Relaxed structures from a DFT study of Mg on Zn's site next to a vacancy of Zn in InGaZnO4 (P2/m)

They can include metastable forms and reference structures, such as a clean host or a free molecule. Learned potentials proposed many of the starting structures, and made any amorphous part.

A periodic cell (Ga24In24MgO96Zn22, charge +1, net moment 1 μB), relaxed in HSE06:
167
Lattice="-6.6269 -7.6318 8.5523 -6.6422 7.5823 -8.6074 -3.3892 -9.5682 -8.6349" pbc="T T T"
O -9.918 -1.972 -14.856
Ga -8.391 -2.908 -14.557
O -13.38 -5.808 -12.818
O -6.73 -5.756 -12.795
O -11.646 -2.922 -12.776
O -9.99 -0.066 -12.833
O -9.956 -5.759 -12.694
O -8.313 -2.949 -12.707
O -8.302 2.827 -12.635
In -11.675 -4.815 -11.762
In -10.03 -1.962 -11.734
In -8.35 0.877 -11.708
In -8.365 -4.835 -11.579
In -6.685 -1.943 -11.57
O -11.69 -6.721 -10.725
O -8.395 -1.019 -10.661
O -8.359 -6.749 -10.552
O -10.039 -3.854 -10.561
O -6.703 -3.88 -10.628
Ga -13.291 -9.529 -8.711
Zn -5.011 -6.759 -8.68
Zn -11.666 -6.687 -8.738
Zn -8.351 -1.01 -8.68
Ga -8.37 -6.741 -8.599
Ga -10.037 -3.875 -8.617
Zn -6.685 -3.872 -8.639
Ga -5.025 -0.998 -8.569
Ga -6.697 1.825 -8.584
O -13.379 -7.684 -8.5
O -6.759 -7.72 -8.451
O -8.426 -4.85 -8.448
O -10.088 -1.985 -8.382
O -6.761 3.707 -8.415
O -9.991 -7.641 -8.325
O -11.649 -4.771 -8.293
O -4.977 -4.791 -8.292
O -6.633 -1.917 -8.305
O -8.299 0.923 -8.26
O -13.499 -9.678 -6.663
O -14.978 -6.753 -6.467
O -8.398 -6.743 -6.482
O -10.035 -3.91 -6.457
O -6.771 -9.584 -6.415
O -9.993 -9.543 -6.376
O -3.395 -3.892 -6.441
O -6.614 -3.824 -6.35
O -5.057 -1.012 -6.44
O -6.694 1.839 -6.423
O -8.351 4.66 -6.378
O -4.926 4.842 -6.434
Ga -3.328 -7.675 -6.267
O -11.618 -6.69 -6.349
O -4.976 -6.688 -6.311
O -13.246 -3.8 -6.265
O -11.677 -1.038 -6.29
O -8.253 -0.969 -6.325
O -9.94 1.865 -6.268
Ga -8.358 -10.505 -6.183
Mg -5.016 -10.508 -6.244
Ga -10.003 -7.66 -6.171
Ga -4.998 -4.816 -6.152
Zn -11.718 -10.518 -6.116
Zn -13.323 -7.705 -6.104
Zn -6.686 -7.663 -6.09
Ga -11.647 -4.806 -6.14
Zn -8.329 -4.814 -6.061
Zn -9.961 -1.973 -6.1
Zn -3.358 -1.956 -6.085
Ga -6.649 -1.944 -6.133
Ga -8.304 0.916 -6.129
Zn -4.986 0.922 -6.03
Zn -6.653 3.776 -6.035
O -8.382 -10.518 -4.234
O -9.999 -7.667 -4.225
O -11.642 -4.812 -4.186
O -5.019 -4.795 -4.198
O -6.644 -1.958 -4.188
O -8.309 0.916 -4.186
O -10.011 -13.277 -4.149
O -11.691 -10.487 -4.13
O -13.284 -7.713 -4.117
O -6.668 -7.637 -4.1
O -8.287 -4.812 -4.078
O -9.872 -1.998 -4.094
O -3.396 -1.972 -4.092
O -13.286 -1.883 -4.061
O -4.944 0.932 -4.044
O -11.7 0.866 -3.946
In -6.678 -9.57 -3.181
In -11.495 -1.076 -3.162
In -11.69 -12.397 -3.119
In -8.347 -12.383 -3.095
In -10.009 -9.568 -3.121
In -11.649 -6.732 -3.109
In -8.323 -6.73 -3.093
In -5.002 -6.713 -3.142
In -9.945 -3.9 -3.068
In -6.651 -3.864 -3.064
In -3.369 -3.873 -3.05
In -1.796 -1.052 -3.13
In -8.26 -1.001 -3.085
In -9.951 1.885 -3.063
In -6.635 1.885 -3.072
In -13.292 -3.884 -3.042
In -5.009 -0.991 -3.045
In -3.321 1.889 -3.02
O -11.676 -14.35 -2.139
O -6.691 -11.45 -2.119
O -8.344 -8.646 -2.107
O -9.99 -5.807 -2.076
O -3.384 -5.782 -2.068
O -11.605 -2.935 -2.058
O -6.656 -0.029 -2.064
O -8.376 -14.308 -2.009
O -10.018 -11.459 -1.985
O -11.631 -8.619 -1.961
O -5.031 -8.61 -1.992
O -13.302 -5.806 -1.976
O -6.654 -5.77 -1.954
O -5.022 -2.908 -2.04
O -9.894 -0.035 -1.996
O -3.292 -0.044 -1.952
O -8.295 -2.91 -1.939
O -1.699 -2.858 -1.939
O -12.529 -0.516 -1.102
Zn -6.682 -11.43 -0.14
Zn -8.317 -8.625 -0.144
Ga -5.033 -8.607 -0.088
Zn -9.956 -5.798 -0.1
Zn -3.359 -5.76 -0.091
Zn -11.661 -3.046 -0.072
Zn -4.98 -2.879 -0.052
O -11.727 -0.853 -0.131
Zn -6.638 -0.009 -0.076
Ga -8.381 -14.314 -0.043
Ga -10.008 -11.495 -0.035
Ga -6.665 -5.77 -0.037
Ga -8.321 -2.909 -0.008
Ga -1.722 -2.861 0.019
Ga -3.32 -0.04 0.019
O -8.37 -12.423 0.142
O -10.026 -9.599 0.194
O -5.076 -6.754 0.233
O -11.686 -6.743 0.187
O -6.714 -3.9 0.222
O -8.367 -1.014 0.168
O -9.941 -15.187 0.298
O -6.61 -9.502 0.345
O -8.247 -6.702 0.341
O -9.918 -3.858 0.299
O -3.292 -3.846 0.328
O -1.831 -1.06 0.309
O -4.952 -0.93 0.306
O -8.361 -2.884 2.128
O -4.911 -2.825 2.248
O -6.684 -5.757 2.253
O -9.866 -5.721 2.322
O -8.249 -8.573 2.373
Zn -8.312 -12.414 2.531
Ga -6.63 -9.52 2.483
Ga -8.262 -6.697 2.476
Ga -9.94 -3.824 2.459
Zn -6.634 -3.793 2.491
Ga -3.31 -3.822 2.472
Zn -4.996 -6.693 2.579
O -8.204 -6.743 4.52
In -6.628 -5.567 5.447

A periodic cell (Ga24In24MgO96Zn22), relaxed in HSE06:
167
Lattice="-6.6269 -7.6318 8.5523 -6.6422 7.5823 -8.6074 -3.3892 -9.5682 -8.6349" pbc="T T T"
O -9.951 -1.95 -14.821
Ga -8.417 -2.887 -14.574
O -13.378 -5.812 -12.821
O -6.73 -5.761 -12.799
O -11.659 -2.923 -12.764
O -10.003 -0.054 -12.813
O -9.957 -5.763 -12.7
O -8.327 -2.943 -12.71
O -8.303 2.826 -12.64
In -11.675 -4.82 -11.765
In -10.037 -1.959 -11.728
In -8.349 0.877 -11.71
In -8.364 -4.835 -11.598
In -6.689 -1.952 -11.584
O -11.685 -6.72 -10.726
O -8.391 -1.021 -10.661
O -8.353 -6.748 -10.556
O -10.037 -3.86 -10.563
O -6.702 -3.887 -10.635
Zn -5.031 -6.751 -8.671
Zn -11.684 -6.713 -8.739
Zn -8.35 -1.003 -8.682
Ga -6.722 -9.608 -8.61
Ga -8.379 -6.746 -8.605
Ga -10.039 -3.876 -8.622
Zn -6.689 -3.869 -8.646
Ga -5.024 -0.996 -8.573
Ga -6.682 1.85 -8.59
O -13.397 -7.7 -8.482
O -6.769 -7.72 -8.441
O -8.427 -4.854 -8.442
O -10.078 -1.99 -8.391
O -6.744 3.731 -8.405
O -9.993 -7.651 -8.333
O -11.645 -4.783 -8.298
O -4.986 -4.783 -8.284
O -6.633 -1.914 -8.302
O -8.286 0.932 -8.263
O -13.51 -9.678 -6.639
O -8.409 -6.745 -6.479
O -10.04 -3.903 -6.457
O -6.786 -9.582 -6.406
O -10.003 -9.55 -6.372
O -14.98 -6.752 -6.432
O -11.621 -6.705 -6.367
O -3.404 -3.883 -6.427
O -11.686 -1.032 -6.378
O -5.055 -1.01 -6.436
O -6.681 1.847 -6.435
O -8.353 4.663 -6.364
O -4.935 4.86 -6.412
Ga -3.342 -7.656 -6.253
O -5 -6.675 -6.283
O -13.246 -3.804 -6.284
O -6.621 -3.819 -6.347
O -8.257 -0.967 -6.327
O -9.936 1.865 -6.283
Ga -8.37 -10.509 -6.179
Mg -5.03 -10.504 -6.237
Ga -10.01 -7.669 -6.173
Ga -11.649 -4.818 -6.16
Zn -11.739 -10.52 -6.132
Zn -13.327 -7.719 -6.115
Zn -6.699 -7.662 -6.073
Zn -8.335 -4.814 -6.069
Ga -5.006 -4.808 -6.138
Zn -9.975 -1.964 -6.083
Ga -6.65 -1.939 -6.136
Zn -3.354 -1.948 -6.066
Ga -8.292 0.924 -6.143
Zn -6.642 3.788 -6.053
Zn -4.979 0.927 -6.035
O -8.386 -10.528 -4.228
O -10 -7.678 -4.227
O -11.642 -4.846 -4.219
O -5.02 -4.786 -4.184
O -6.638 -1.957 -4.191
O -8.281 0.927 -4.208
O -10.006 -13.329 -4.125
O -11.688 -10.501 -4.132
O -13.283 -7.719 -4.119
O -6.67 -7.642 -4.082
O -8.282 -4.815 -4.085
O -9.904 -1.975 -4.088
O -3.361 -1.954 -4.073
O -13.285 -1.9 -4.099
O -11.68 0.876 -3.974
O -4.935 0.931 -4.048
In -6.681 -9.574 -3.154
In -11.684 -12.416 -3.129
In -8.351 -12.398 -3.097
In -10.013 -9.577 -3.12
In -11.65 -6.738 -3.112
In -8.325 -6.733 -3.086
In -5.007 -6.71 -3.114
In -13.284 -3.895 -3.068
In -9.948 -3.905 -3.1
In -6.653 -3.859 -3.053
In -11.518 -1.072 -3.057
In -8.26 -0.997 -3.102
In -1.748 -1.048 -3.071
In -9.942 1.876 -3.077
In -6.629 1.883 -3.073
In -3.361 -3.864 -3.049
In -4.994 -0.989 -3.046
In -3.31 1.886 -3.029
O -11.678 -14.36 -2.127
O -6.696 -11.464 -2.115
O -8.355 -8.652 -2.101
O -9.989 -5.814 -2.088
O -3.376 -5.771 -2.062
O -11.598 -3.037 -2.096
O -6.643 -0.035 -2.071
O -8.356 -14.302 -1.992
O -10.021 -11.47 -1.983
O -11.636 -8.628 -1.964
O -5.032 -8.612 -1.971
O -13.304 -5.812 -1.981
O -8.3 -2.91 -1.95
O -5.016 -2.903 -2.038
O -9.816 0.001 -2.015
O -6.66 -5.764 -1.948
O -1.689 -2.871 -1.933
O -3.287 -0.039 -1.942
O -12.526 -0.398 -1.342
O -11.727 -0.849 -0.206
Zn -6.686 -11.436 -0.134
Zn -8.326 -8.616 -0.131
Zn -9.967 -5.762 -0.113
Zn -3.357 -5.755 -0.083
Zn -11.674 -2.891 -0.118
Ga -10.001 0.005 -0.1
Zn -6.674 -0.023 -0.083
Ga -8.382 -14.322 -0.033
Ga -10.013 -11.497 -0.032
Ga -5.038 -8.606 -0.044
Ga -6.673 -5.762 -0.019
Ga -8.339 -2.9 -0.014
Zn -4.987 -2.877 -0.048
Ga -1.711 -2.86 0.022
O -8.376 -12.425 0.16
O -10.034 -9.603 0.192
O -11.681 -6.741 0.18
O -5.075 -6.74 0.213
O -6.725 -3.886 0.213
O -8.405 -1.014 0.178
O -9.963 -15.128 0.34
O -6.627 -9.512 0.326
O -8.266 -6.688 0.327
O -9.943 -3.83 0.309
O -3.291 -3.837 0.333
O -1.854 -1.066 0.322
O -4.969 -0.928 0.311
O -8.356 -2.892 2.144
O -6.685 -5.761 2.214
O -8.251 -8.565 2.342
O -9.863 -5.715 2.33
O -4.92 -2.83 2.256
Ga -9.953 -3.811 2.439
Zn -8.314 -12.412 2.524
Ga -6.635 -9.521 2.498
Ga -8.263 -6.692 2.483
Zn -6.641 -3.805 2.516
Ga -3.31 -3.822 2.469
Zn -4.996 -6.693 2.6
O -8.184 -6.751 4.529
In -6.599 -5.62 5.533

A periodic cell (Ga24In24MgO96Zn22, charge -1, net moment 1 μB), relaxed in HSE06:
167
Lattice="-6.6269 -7.6318 8.5523 -6.6422 7.5823 -8.6074 -3.3892 -9.5682 -8.6349" pbc="T T T"
O -9.952 -1.947 -14.822
Ga -8.41 -2.884 -14.601
O -13.374 -5.819 -12.826
O -6.745 -5.753 -12.819
O -11.662 -2.924 -12.764
O -10.003 -0.051 -12.813
O -9.967 -5.765 -12.707
O -8.329 -2.939 -12.726
O -8.3 2.824 -12.657
In -11.681 -4.825 -11.77
In -10.036 -1.959 -11.736
In -8.347 0.882 -11.716
In -8.366 -4.832 -11.617
In -6.686 -1.96 -11.602
O -11.69 -6.726 -10.728
O -8.384 -1.022 -10.673
O -8.367 -6.74 -10.559
O -10.035 -3.863 -10.574
O -6.705 -3.888 -10.643
Zn -11.677 -6.721 -8.742
Zn -5.042 -6.748 -8.673
Zn -6.685 -3.871 -8.656
Zn -8.345 -1.008 -8.694
Ga -6.735 -9.599 -8.61
Ga -8.381 -6.742 -8.61
Ga -10.031 -3.876 -8.633
Ga -5.02 -1.005 -8.578
Ga -6.689 1.848 -8.6
O -13.386 -7.707 -8.459
O -6.778 -7.712 -8.401
O -8.423 -4.853 -8.44
O -10.063 -1.997 -8.408
O -6.741 3.728 -8.392
O -9.987 -7.656 -8.332
O -11.629 -4.794 -8.309
O -4.985 -4.779 -8.27
O -6.631 -1.918 -8.299
O -8.289 0.925 -8.278
O -13.478 -9.677 -6.606
O -8.417 -6.736 -6.465
O -10.038 -3.896 -6.456
O -6.79 -9.582 -6.384
O -9.996 -9.547 -6.352
O -14.978 -6.758 -6.426
O -11.611 -6.706 -6.365
O -3.401 -3.865 -6.417
O -11.682 -1.033 -6.433
O -5.04 -1.018 -6.435
O -6.693 1.842 -6.446
O -8.355 4.665 -6.363
O -4.938 4.855 -6.406
O -5.001 -6.668 -6.267
O -13.239 -3.82 -6.322
O -6.623 -3.818 -6.342
O -8.256 -0.97 -6.327
O -9.934 1.864 -6.303
Ga -8.37 -10.518 -6.167
Mg -5.034 -10.502 -6.236
Ga -10.005 -7.671 -6.155
Ga -3.346 -7.651 -6.247
Ga -11.642 -4.821 -6.163
Zn -11.719 -10.534 -6.121
Zn -13.32 -7.718 -6.114
Zn -6.704 -7.658 -6.067
Zn -8.336 -4.809 -6.06
Ga -5.002 -4.798 -6.133
Zn -9.98 -1.958 -6.071
Ga -6.644 -1.938 -6.137
Ga -8.299 0.92 -6.148
Zn -4.99 0.926 -6.051
Zn -6.644 3.784 -6.061
Zn -3.329 -1.933 -6.017
O -8.39 -10.549 -4.216
O -9.997 -7.681 -4.211
O -11.636 -4.85 -4.225
O -5.008 -4.769 -4.181
O -6.628 -1.951 -4.195
O -13.263 -1.935 -4.154
O -8.283 0.926 -4.214
O -10.008 -13.415 -4.088
O -11.675 -10.522 -4.124
O -13.276 -7.717 -4.118
O -6.671 -7.641 -4.073
O -8.281 -4.81 -4.076
O -9.921 -1.961 -4.079
O -4.964 0.941 -4.07
O -3.285 -1.9 -4.033
O -11.644 0.871 -4.006
In -11.679 -12.446 -3.131
In -8.365 -12.44 -3.096
In -10.008 -9.589 -3.106
In -6.684 -9.581 -3.145
In -11.648 -6.736 -3.104
In -8.323 -6.73 -3.066
In -5.003 -6.7 -3.109
In -13.286 -3.883 -3.093
In -9.951 -3.894 -3.099
In -6.644 -3.852 -3.05
In -3.334 -3.828 -3.053
In -8.262 -0.994 -3.11
In -4.97 -0.977 -3.056
In -9.951 1.867 -3.082
In -6.638 1.881 -3.076
In -3.332 1.894 -3.059
In -11.556 -1.055 -3.032
In -1.652 -0.943 -2.97
O -11.732 -14.349 -2.111
O -6.704 -11.483 -2.119
O -8.353 -8.656 -2.094
O -9.993 -5.805 -2.082
O -3.367 -5.753 -2.074
O -11.606 -3.04 -2.099
O -6.641 -0.037 -2.076
O -8.35 -14.327 -1.978
O -10.021 -11.489 -1.981
O -11.641 -8.635 -1.971
O -5.023 -8.613 -1.979
O -13.306 -5.804 -1.99
O -8.294 -2.899 -1.959
O -5.005 -2.89 -2.044
O -9.806 0.001 -2.001
O -6.653 -5.757 -1.95
O -1.672 -2.877 -1.923
O -3.343 0 -1.92
O -12.491 -0.427 -1.243
Zn -6.68 -11.453 -0.137
Zn -8.321 -8.625 -0.109
Zn -9.978 -5.752 -0.099
Zn -3.354 -5.749 -0.094
Zn -11.666 -2.906 -0.123
Zn -4.986 -2.876 -0.052
O -11.637 -0.897 -0.116
Ga -9.962 -0.001 -0.088
Zn -6.656 -0.022 -0.093
Ga -8.379 -14.335 -0.036
Ga -10.011 -11.498 -0.031
Ga -5.028 -8.61 -0.042
Ga -6.666 -5.759 -0.007
Ga -8.32 -2.896 -0.022
Ga -1.708 -2.858 0.015
O -8.379 -12.434 0.168
O -10.039 -9.611 0.168
O -11.696 -6.752 0.162
O -5.062 -6.741 0.182
O -6.715 -3.876 0.189
O -8.372 -1.014 0.193
O -6.613 -9.53 0.291
O -8.271 -6.683 0.291
O -9.929 -3.806 0.289
O -3.292 -3.832 0.335
O -1.872 -1.065 0.327
O -4.971 -0.934 0.336
O -9.971 -15.115 0.351
O -6.684 -5.77 2.145
O -9.906 -5.696 2.231
O -8.341 -2.907 2.152
O -8.24 -8.569 2.259
O -4.93 -2.842 2.272
Ga -8.291 -6.682 2.446
Ga -9.958 -3.804 2.424
Zn -8.313 -12.413 2.509
Ga -6.63 -9.53 2.485
Ga -3.312 -3.825 2.465
Zn -5 -6.695 2.594
Zn -6.64 -3.835 2.561
O -8.311 -6.677 4.391
In -6.645 -5.752 5.617

A periodic cell (Ga24In24MgO96Zn22, net moment 2 μB), relaxed in HSE06:
167
Lattice="-6.6269 -7.6318 8.5523 -6.6422 7.5823 -8.6074 -3.3892 -9.5682 -8.6349" pbc="T T T"
Mg -10.061 -2.004 -17.133
O -9.838 -1.869 -15.047
Ga -8.346 -2.91 -14.734
O -13.353 -5.809 -12.832
O -6.709 -5.783 -12.79
O -8.349 -2.93 -12.8
O -10.005 -0.055 -12.804
O -9.991 -5.78 -12.706
O -11.654 -2.926 -12.713
O -8.312 2.813 -12.654
In -11.676 -4.837 -11.752
In -8.359 -4.827 -11.676
In -10.013 -1.974 -11.728
In -6.691 -1.959 -11.674
In -8.338 0.893 -11.668
O -11.7 -6.736 -10.71
O -6.714 -3.875 -10.672
O -8.374 -1.031 -10.686
O -8.369 -6.726 -10.562
O -10.018 -3.873 -10.583
Zn -11.679 -6.733 -8.72
Zn -5.036 -6.701 -8.667
Zn -6.692 -3.851 -8.686
Zn -8.345 -1.009 -8.697
Ga -13.354 -9.623 -8.643
Ga -6.736 -9.608 -8.556
Ga -8.376 -6.726 -8.615
Ga -10.029 -3.872 -8.635
Ga -5.029 -1.003 -8.599
Ga -6.676 1.843 -8.586
O -13.39 -7.731 -8.445
O -6.752 -7.685 -8.432
O -8.416 -4.838 -8.433
O -10.063 -1.995 -8.426
O -6.694 3.723 -8.405
O -9.976 -7.656 -8.328
O -11.623 -4.796 -8.324
O -4.98 -4.756 -8.294
O -6.634 -1.914 -8.297
O -8.281 0.924 -8.292
O -6.843 -9.539 -6.551
O -13.361 -9.63 -6.499
O -15.022 -6.738 -6.505
O -8.39 -6.735 -6.477
O -10.043 -3.885 -6.46
O -11.694 -1.043 -6.452
O -8.351 4.569 -6.521
O -9.966 -9.552 -6.37
O -11.6 -6.69 -6.368
O -4.956 -6.657 -6.364
O -3.396 -3.851 -6.435
O -13.247 -3.83 -6.354
O -5.045 -1.021 -6.43
O -6.694 1.834 -6.436
O -6.616 -3.812 -6.339
O -8.267 -0.966 -6.328
O -9.933 1.868 -6.331
O -4.911 4.766 -6.321
Ga -8.348 -10.532 -6.165
Ga -9.985 -7.669 -6.172
Ga -11.638 -4.809 -6.158
Zn -11.667 -10.55 -6.104
Zn -13.324 -7.688 -6.115
Zn -6.657 -7.674 -6.09
Ga -3.341 -7.64 -6.126
Zn -8.336 -4.805 -6.077
Ga -4.996 -4.773 -6.136
Zn -9.988 -1.951 -6.056
Ga -6.651 -1.93 -6.131
Ga -8.302 0.923 -6.136
Zn -6.642 3.804 -6.055
Zn -3.338 -1.923 -6.006
Zn -4.993 0.918 -6.038
O -8.36 -10.539 -4.229
O -9.998 -7.674 -4.228
O -11.652 -4.816 -4.213
O -5.006 -4.792 -4.195
O -13.297 -1.959 -4.177
O -6.658 -1.939 -4.187
O -8.308 0.918 -4.192
O -10.003 -13.405 -4.097
O -11.644 -10.531 -4.115
O -13.296 -7.675 -4.125
O -6.654 -7.635 -4.109
O -8.308 -4.792 -4.092
O -9.97 -1.936 -4.067
O -11.615 0.904 -4.053
O -3.307 -1.909 -4.022
O -4.965 0.935 -4.05
In -6.68 -9.566 -3.15
In -11.67 -12.445 -3.118
In -8.355 -12.436 -3.106
In -10.001 -9.578 -3.109
In -11.65 -6.726 -3.112
In -8.331 -6.713 -3.1
In -5.015 -6.699 -3.075
In -13.302 -3.873 -3.078
In -9.98 -3.861 -3.09
In -6.665 -3.849 -3.083
In -8.313 -0.992 -3.077
In -9.956 1.862 -3.073
In -6.641 1.875 -3.065
In -3.339 -3.833 -3.038
In -11.637 -0.999 -3.029
In -4.991 -0.977 -3.038
In -1.672 -0.968 -2.953
In -3.326 1.881 -3.03
O -11.705 -14.352 -2.096
O -6.695 -11.475 -2.114
O -8.343 -8.637 -2.118
O -10.005 -5.782 -2.1
O -3.372 -5.763 -2.066
O -11.646 -2.937 -2.071
O -5.032 -2.906 -2.063
O -6.677 -0.037 -2.067
O -8.337 -14.324 -1.984
O -10.002 -11.481 -1.993
O -11.652 -8.629 -1.994
O -5.019 -8.611 -1.984
O -13.297 -5.79 -1.982
O -6.669 -5.754 -1.968
O -8.313 -2.902 -1.96
O -9.943 -0.033 -1.954
O -1.679 -2.898 -1.899
O -3.348 -0.006 -1.9
Zn -6.677 -11.455 -0.122
Zn -8.323 -8.617 -0.122
Zn -9.971 -5.775 -0.112
Zn -3.354 -5.755 -0.076
Zn -11.613 -2.915 -0.089
Zn -5.01 -2.899 -0.078
Zn -6.65 -0.028 -0.079
Ga -8.36 -14.328 -0.039
Ga -10.005 -11.474 -0.048
Ga -5.035 -8.617 -0.033
Ga -6.681 -5.772 -0.019
Ga -8.32 -2.914 -0.018
O -8.388 -12.438 0.141
O -10.041 -9.596 0.144
Ga -1.706 -2.886 0.082
O -1.747 -1.012 0.126
O -9.96 -15.239 0.209
O -11.688 -6.758 0.163
O -5.073 -6.743 0.17
O -6.72 -3.895 0.192
O -11.549 -0.989 0.244
O -8.354 -1.035 0.187
O -6.626 -9.532 0.276
O -8.274 -6.692 0.278
O -9.909 -3.845 0.295
O -3.327 -3.828 0.28
O -4.97 -0.975 0.28
O -6.695 -5.785 2.155
O -8.336 -2.921 2.158
O -8.251 -8.575 2.259
O -9.893 -5.731 2.264
O -4.929 -2.849 2.266
Zn -8.319 -12.398 2.521
Ga -6.643 -9.538 2.487
Ga -8.287 -6.701 2.487
Ga -9.93 -3.848 2.452
Zn -6.639 -3.85 2.549
Ga -3.316 -3.821 2.475
Zn -4.996 -6.7 2.566
O -8.292 -6.704 4.431
In -6.631 -5.747 5.578
O -6.654 -7.648 6.605

A periodic cell (Ga24In24MgO96Zn22, charge -2), relaxed in HSE06:
167
Lattice="-6.6269 -7.6318 8.5523 -6.6422 7.5823 -8.6074 -3.3892 -9.5682 -8.6349" pbc="T T T"
Mg -10.061 -2.006 -17.124
O -9.826 -1.873 -15.057
Ga -8.356 -2.907 -14.733
O -13.356 -5.81 -12.838
O -6.713 -5.783 -12.791
O -8.335 -2.929 -12.792
O -9.995 -0.056 -12.798
O -9.987 -5.776 -12.7
O -8.313 2.803 -12.663
O -11.638 -2.913 -12.633
In -11.68 -4.804 -11.763
In -8.361 -4.825 -11.675
In -10.027 -1.984 -11.723
In -6.694 -1.965 -11.667
In -8.341 0.886 -11.672
O -11.704 -6.726 -10.719
O -6.71 -3.88 -10.663
O -8.376 -1.037 -10.678
O -8.376 -6.72 -10.56
O -9.982 -3.888 -10.544
Zn -11.678 -6.733 -8.737
Zn -5.04 -6.707 -8.678
Zn -6.688 -3.859 -8.681
Zn -8.345 -1.006 -8.696
Ga -8.36 -6.741 -8.612
Ga -10.017 -3.881 -8.627
Ga -5.025 -1.002 -8.595
Ga -6.675 1.86 -8.593
Ga -6.723 -9.617 -8.503
O -13.389 -7.732 -8.451
O -6.748 -7.682 -8.456
O -8.402 -4.85 -8.396
O -10.062 -1.996 -8.398
O -6.687 3.726 -8.445
O -9.975 -7.653 -8.329
O -11.621 -4.799 -8.306
O -4.979 -4.762 -8.282
O -6.63 -1.918 -8.295
O -8.278 0.93 -8.302
O -13.36 -9.638 -6.505
O -6.856 -9.553 -6.548
O -15.019 -6.751 -6.502
O -8.388 -6.751 -6.462
O -8.356 4.565 -6.527
O -9.976 -9.558 -6.372
O -11.599 -6.7 -6.358
O -10.039 -3.89 -6.448
O -3.401 -3.847 -6.424
O -11.7 -1.038 -6.442
O -5.04 -1.016 -6.432
O -6.691 1.842 -6.446
O -4.949 -6.668 -6.336
O -13.248 -3.83 -6.342
O -6.608 -3.811 -6.329
O -8.26 -0.957 -6.339
O -9.932 1.872 -6.345
O -4.912 4.775 -6.312
Ga -8.339 -10.529 -6.169
Ga -9.984 -7.679 -6.173
Ga -11.64 -4.816 -6.165
Zn -11.67 -10.551 -6.098
Zn -13.326 -7.7 -6.118
Zn -6.653 -7.711 -6.076
Ga -3.342 -7.663 -6.13
Zn -8.328 -4.819 -6.085
Ga -4.992 -4.792 -6.132
Zn -9.986 -1.947 -6.072
Ga -6.648 -1.928 -6.133
Ga -8.301 0.936 -6.149
Zn -3.337 -1.922 -5.985
Zn -4.996 0.928 -6.036
Zn -6.662 3.823 -6.048
O -8.371 -10.538 -4.224
O -9.997 -7.682 -4.223
O -11.652 -4.826 -4.221
O -5.004 -4.794 -4.192
O -13.309 -1.952 -4.174
O -6.66 -1.931 -4.196
O -8.307 0.925 -4.206
O -9.998 -13.399 -4.101
O -11.643 -10.532 -4.107
O -13.292 -7.687 -4.124
O -6.654 -7.631 -4.091
O -8.306 -4.798 -4.095
O -9.96 -1.929 -4.085
O -11.61 0.914 -4.067
O -4.973 0.945 -4.057
O -3.301 -1.901 -4.011
In -6.656 -9.585 -3.152
In -11.67 -12.45 -3.12
In -8.353 -12.436 -3.112
In -9.993 -9.585 -3.102
In -11.649 -6.731 -3.118
In -8.325 -6.722 -3.094
In -5.011 -6.704 -3.077
In -13.307 -3.873 -3.078
In -9.98 -3.86 -3.108
In -6.664 -3.848 -3.095
In -8.313 -0.984 -3.088
In -9.955 1.875 -3.084
In -6.645 1.89 -3.069
In -3.336 -3.832 -3.031
In -11.636 -0.996 -3.044
In -4.988 -0.967 -3.028
In -3.33 1.88 -3.013
In -1.68 -0.97 -2.867
O -11.703 -14.345 -2.117
O -6.734 -11.498 -2.094
O -8.337 -8.645 -2.111
O -10.003 -5.784 -2.106
O -3.372 -5.766 -2.065
O -11.635 -2.94 -2.106
O -5.044 -2.907 -2.085
O -6.687 -0.026 -2.077
O -8.337 -14.324 -1.985
O -10.01 -11.487 -1.983
O -11.65 -8.633 -1.989
O -13.293 -5.804 -1.994
O -6.668 -5.747 -1.964
O -8.316 -2.901 -1.973
O -9.936 -0.024 -1.971
O -5.014 -8.575 -1.944
O -1.679 -2.929 -1.911
O -3.376 0.01 -1.907
Zn -6.681 -11.46 -0.127
Zn -8.318 -8.622 -0.12
Zn -9.971 -5.772 -0.116
Zn -3.355 -5.737 -0.076
Zn -11.617 -2.914 -0.111
Zn -5.017 -2.895 -0.095
Zn -6.643 -0.029 -0.084
Ga -8.367 -14.334 -0.039
Ga -10.006 -11.479 -0.042
Ga -5.036 -8.607 -0.023
Ga -6.687 -5.766 -0.019
Ga -8.326 -2.909 -0.028
O -1.738 -1.005 0.022
Ga -9.968 -0.057 -0.02
O -10.042 -9.6 0.144
Ga -1.707 -2.867 0.126
O -9.964 -15.234 0.193
O -8.397 -12.445 0.168
O -11.688 -6.756 0.157
O -5.078 -6.729 0.201
O -6.731 -3.891 0.187
O -11.541 -0.993 0.209
O -8.356 -1.034 0.168
O -6.623 -9.536 0.292
O -8.277 -6.692 0.266
O -9.911 -3.844 0.284
O -3.342 -3.818 0.256
O -4.979 -0.982 0.254
O -8.256 -8.57 2.248
O -6.712 -5.778 2.16
O -8.343 -2.919 2.156
O -9.893 -5.726 2.259
O -4.935 -2.848 2.276
Zn -8.323 -12.41 2.513
Ga -6.649 -9.537 2.498
Ga -8.294 -6.701 2.511
Ga -9.942 -3.838 2.453
Zn -6.636 -3.839 2.546
Ga -3.306 -3.805 2.461
Zn -4.998 -6.685 2.555
O -8.297 -6.713 4.44
In -6.632 -5.744 5.576
O -6.628 -7.635 6.595
